According to rev-vdW-DF2, 4-layer MoS2 with AbA BaB AcA CaC stacking (stacking sequence read from the bottom up, capital letters denote anions) (remark: not checked against measurements) has a valence band maximum relative to the vacuum above of -5.586 eV and a conduction band minimum relative to the vacuum above of -4.612 eV. At the rev-vdW-DF2 with spin-orbit coupling level, an antiparallel-stacked HfS2 bilayer in the AbC AcB configuration (-2% in-plane biaxial strain, sites labeled bottom to top, uppercase for anions and lowercase for cations) (remark: not checked against measurements) shows a valence band maximum relative to the vacuum above (at Γ) of -6.206 eV, a share of the valence band maximum on layer 1 from the bottom of 80 %, a share of the valence band maximum on layer 2 from the bottom of 20 %, a conduction band minimum relative to the vacuum above (at M) of -5.440 eV, a share of the conduction band minimum on layer 1 from the bottom of 2 % and a share of the conduction band minimum on layer 2 from the bottom of 98 %.